DFT results

We ran r2SCANh on HoTa3O9 in P21/m (remark: 4f levels left out) and found that its theoretical minimum direct band gap is 4.93 eV and its theoretical Eg^SOC is 4.70 eV.
When Sc4Pd2In5 in P2/m is calculated with r²SCAN, the bulk modulus B is 79 GPa.